Computed values

(CH3)3CNH2* → CH3C(CH2)(CH3)NH2* + H* step on the (0001) facet of Ru precovered with 1.3 DMBD per nm², 1.59 nm² cell, dmbd: 2,3-dimethylbutadiene; harmonic transition-state theory on optB88-vdW//rev-vdW-DF2 (remark: the same calculation in rev-vdW-DF2 missed its lab check on clean surfaces' barriers; may be too fast, as any rise to the separated fragments isn't counted); log10(k1/s⁻¹), forward step, T = 200 °C: 6.1; log10(k1/s⁻¹), forward step, T = 300 °C: 7.2; log10(k1/s⁻¹), forward step, T = 400 °C: 8.0
MoO2Br2(ads) → MoO2Br(ads) + Br(ads) on Mo3Si(110) (Si termination, O precoverage 11.8 nm⁻²), 1.35 nm² surface supercell; harmonic transition-state theory on optB88-vdW//rev-vdW-DF2 (remark: the same calculation in rev-vdW-DF2 missed its lab check on clean surfaces' barriers; the surface itself rearranges; the layer rearranges into a higher form than its reference, and a lower one may exist; the layer has a lower arrangement that the search missed; the saddle has no imaginary mode on a rigid slab); log10(k1/s⁻¹), forward step, T = 200 °C: 9.5; log10(k1/s⁻¹), forward step, T = 300 °C: 10.0; log10(k1/s⁻¹), forward step, T = 400 °C: 10.4
reaction AlH(CH3)2* → AlH(CH3)* + CH3* on Al-terminated γ-TiAl(110) precovered with 3.7 CH3CH(CH3)O per nm², 1.37 nm² surface supercell; harmonic transition-state theory on r2SCAN+rVV10//rev-vdW-DF2 (remark: the same calculation in rev-vdW-DF2 missed its lab check on clean surfaces' barriers; an adsorbed state may be short-lived; the layer rearranges into a higher form than its reference, and a lower one may exist; the search may have missed a lower arrangement of the layer; the barrier may be far too high, as the top wasn't joined to the reactant; no saddle, as the path falls straight to the products; the slab's lower magnetic state isn't used; further bonds break past the saddle); log10(k1/s⁻¹), forward step, T = 200 °C: 4.2; log10(k1/s⁻¹), forward step, T = 300 °C: 5.6; log10(k1/s⁻¹), forward step, T = 400 °C: 6.6
reaction MoO2(acac)2* → MoO(acac)2* + O* on Mo(110) precovered with 9.1 NH per nm², 1.75 nm² cell, acac: acetylacetonate; harmonic transition-state theory on RPBE//rev-vdW-DF2 (remark: the layer rearranges into a higher form than its reference, and a lower one may exist; the layer has a lower arrangement that the search missed; the barrier may be too high, as the path starts above the reactants' lowest state; may be too fast, as any rise to the separated fragments isn't counted); log10(k1/s⁻¹), forward step, T = 200 °C: -11.7; log10(k1/s⁻¹), forward step, T = 300 °C: -7.3; log10(k1/s⁻¹), forward step, T = 400 °C: -4.2
SiF2CH3(ads) → CH3(ads) + SiF2(ads) on Pt(111); harmonic transition-state theory on r2SCAN+rVV10//rev-vdW-DF2 (remark: the same calculation in rev-vdW-DF2 missed its lab check on barriers); log10(k1/s⁻¹), forward step, T = 200 °C: 8.1; log10(k1/s⁻¹), forward step, T = 300 °C: 8.9; log10(k1/s⁻¹), forward step, T = 400 °C: 9.4; log10 of the site-normalized backward rate constant in s⁻¹ at unit coverages, 300 °C: 4.0
surface reaction CH3N(CH3)CH(O)CHN(CH3)CH3_ads → CH3N(CH2)CHCH(O)N(CH3)CH3_ads + H_ads on single-crystal Co(0001); harmonic transition-state theory on r2SCAN+rVV10//rev-vdW-DF2 (remark: the same calculation in rev-vdW-DF2 missed its lab check on barriers); log10(k1/s⁻¹), forward step, T = 200 °C: 3.3; log10(k1/s⁻¹), forward step, T = 300 °C: 5.0; log10(k1/s⁻¹), forward step, T = 400 °C: 6.2; log10 of the site-normalized backward rate constant in s⁻¹ at unit coverages, 300 °C: 3.0
the reaction RhCl(PF3)2* → RhCl(PF3)* + PF3* on Rh(211) precovered with 5.6 Cl per nm², 1.78 nm² cell; harmonic transition-state theory on r2SCAN+rVV10//rev-vdW-DF2 (remark: the same calculation in rev-vdW-DF2 missed its lab check on clean surfaces' barriers; a bond is so stretched that an adsorbate may be little more than its pieces; an adsorbed state may be short-lived; it may split as it lands; the slab's lower magnetic state isn't used; may be too fast, as any rise to the separated fragments isn't counted); log10(k1/s⁻¹), forward step, T = 200 °C: 11.6; log10(k1/s⁻¹), forward step, T = 300 °C: 11.7; log10(k1/s⁻¹), forward step, T = 400 °C: 11.7
cleavage of chlorine from surface-bound AlHCl, with AlH and Cl both staying adsorbed, on NiAl(100) terminated by aluminum; harmonic transition-state theory on RPBE//rev-vdW-DF2 (remark: an earlier saddle may be higher); log10(k1/s⁻¹), forward step, T = 200 °C: 6.5; log10(k1/s⁻¹), forward step, T = 300 °C: 7.5; log10(k1/s⁻¹), forward step, T = 400 °C: 8.1; log10 of the site-normalized backward rate constant in s⁻¹ at unit coverages, 300 °C: 5.5
the reaction Mo((CH3)3CN)2(N(CH3)2)2* → Mo((CH3)3CN)2(CH3NCH2)(N(CH3)2)* + H* on Mo/Si-terminated tetragonal MoSi2(110); harmonic transition-state theory on r2SCAN+rVV10//rev-vdW-DF2 (remark: the same calculation in rev-vdW-DF2 missed its lab check on barriers); log10(k1/s⁻¹), forward step, T = 200 °C: 9.5; log10(k1/s⁻¹), forward step, T = 300 °C: 10.1; log10(k1/s⁻¹), forward step, T = 400 °C: 10.6; log10 of the site-normalized backward rate constant in s⁻¹ at unit coverages, 300 °C: 9.1; log10 of the reaction probability per incident gas molecule at 300 °C: 0.0
elementary step Al(N(CH3)2)3I(ads) → Al(N(CH3)2)2I(ads) + N(CH3)2(ads) on ZrAl3(110) (D0₂₃ structure, Al termination); harmonic transition-state theory on RPBE//rev-vdW-DF2; log10(k1/s⁻¹), forward step, T = 200 °C: 4.9; log10(k1/s⁻¹), forward step, T = 300 °C: 6.1; log10(k1/s⁻¹), forward step, T = 400 °C: 6.9; log10 of the site-normalized backward rate constant in s⁻¹ at unit coverages, 300 °C: -3.4
Si2Cl6* → SiCl2SiCl3* + Cl* over Ni/Si-terminated NiSi(111) carrying 1.9 dmap/nm², 1.54 nm² cell, dmap: 1-dimethylamino-2-propoxide; harmonic transition-state theory on RPBE//rev-vdW-DF2 (remark: the layer has a lower arrangement that the search missed; the saddle is mainly another motion than the bond's breaking; may be too fast, as any rise to the separated fragments isn't counted; the reactant is unbound in this method, so this means little); log10(k1/s⁻¹), forward step, T = 200 °C: -2.3; log10(k1/s⁻¹), forward step, T = 300 °C: 0.2; log10(k1/s⁻¹), forward step, T = 400 °C: 1.9
the reaction CH3* → CH2* + H* on Al/Cu-terminated θ-CuAl2(101); harmonic transition-state theory on optB88-vdW//rev-vdW-DF2 (remark: the same calculation in rev-vdW-DF2 missed its lab check on barriers); log10(k1/s⁻¹), forward step, T = 200 °C: -1.6; log10(k1/s⁻¹), forward step, T = 300 °C: 0.8; log10(k1/s⁻¹), forward step, T = 400 °C: 2.5; log10 of the site-normalized backward rate constant in s⁻¹ at unit coverages, 300 °C: 6.0
surface reaction CH2CHCCCHCHC_ads → CHCHCCCHCHC_ads + H_ads on single-crystal Ir(100); harmonic transition-state theory on RPBE//rev-vdW-DF2; log10(k1/s⁻¹), forward step, T = 200 °C: 9.8; log10(k1/s⁻¹), forward step, T = 300 °C: 10.4; log10(k1/s⁻¹), forward step, T = 400 °C: 10.8; log10 of the site-normalized backward rate constant in s⁻¹ at unit coverages, 300 °C: 7.6
reaction Pt(CH3)3(Cp)* → Pt(CH3)2(Cp)* + CH3* on Si-terminated PtSi(011) (axes b < a < c) precovered with 17.7 Pt per nm², 1.58 nm² surface supercell; harmonic transition-state theory on rev-vdW-DF2 (remark: this method missed its lab check on clean surfaces' barriers; an adsorbed state may be short-lived; the barrier may be far too high, as the path may not begin at the reactant's lowest pose; may be too fast, as any rise to the separated fragments isn't counted); log10(k1/s⁻¹), forward step, T = 200 °C: 4.9; log10(k1/s⁻¹), forward step, T = 300 °C: 6.5; log10(k1/s⁻¹), forward step, T = 400 °C: 7.6
dissociation of adsorbed RhCl3 into adsorbed RhCl2 and Cl on CH3CH(CH2)CH3-precovered Al/Rh-terminated RhAl(110) (3.0 CH3CH(CH2)CH3/nm²), 1.01 nm² surface supercell; harmonic transition-state theory on optB88-vdW//rev-vdW-DF2 (remark: the same calculation in rev-vdW-DF2 missed its lab check on clean surfaces' barriers; the layer rearranges into a higher form than its reference, and a lower one may exist; an adsorbed state may be short-lived; it may split as it lands; may be too fast, as any rise to the separated fragments isn't counted); log10(k1/s⁻¹), forward step, T = 200 °C: 10.8; log10(k1/s⁻¹), forward step, T = 300 °C: 11.2; log10(k1/s⁻¹), forward step, T = 400 °C: 11.4
reaction TiBr4* + H* → TiBr3* + HBr* on Al-terminated Al3Ti(110) precovered with 17.1 H per nm², 1.4 nm² surface supercell; harmonic transition-state theory on optB88-vdW//rev-vdW-DF2 (remark: the same calculation in rev-vdW-DF2 missed its lab check on clean surfaces' barriers; the barrier may be too high, as the path starts above the reactants' lowest state; the layer rearranges into a higher form than its reference, and a lower one may exist; the search may have missed a lower arrangement of the layer; may be too fast, as any rise to the separated fragments isn't counted); log10 of the site-normalized forward rate constant in s⁻¹ at unit coverages, 200 °C: -11.4; log10 of the site-normalized forward rate constant in s⁻¹ at unit coverages, 300 °C: -6.9; log10 of the site-normalized forward rate constant in s⁻¹ at unit coverages, 400 °C: -3.8